{"formula": "Ca2Bi2O4IBr", "sg": "Pm, monoclinic", "xc": "r²SCAN", "remark": "doubtful: it includes the strain energy of another functional's geometry", "enthalpy of mixing ΔH_mix from the Cmcm end members CaBiO2I and CaBiO2Br [meV per atom]": 3.565}